Crystal	Symmetry	Case	Method	Result
AlNaI₄	Pnma	substitutional Mg impurity at the Na site (Mg_Na), 1 in 4	r2SCAN meta-GGA	substitution energy 2.48 eV
Al₂CoRh	P4/mmm	substitutional Pd impurity at the Rh site (Pd_Rh), 12.5% Pd	r2SCAN meta-GGA	lattice constant a 2.921 Å; lattice constant c 5.796 Å; mean distance from the doped site to its 14 nearest neighbours 2.731 Å; change in volume per atom 0.459 %